When Ba2CuTaO6 (space group Fm-3m) is calculated with r2SCAN+U with independent particles and r2SCAN+U's gap, at long wavelengths, the Δn(ω→0) in the IPA is 0.008 and the static refractive index in the independent-particle approximation is 3.21.

When GeSe2 (space group P42/nmc) is calculated with r2SCAN with independent particles and HSE06's gap, at long wavelengths, the Δn(ω→0) in the IPA is 0.066 and the static refractive index in the independent-particle approximation is 2.75. Experimentally, GeSe2 (phase not stated) has a refractive index of 2.83 (at 589 nm, middle principal value).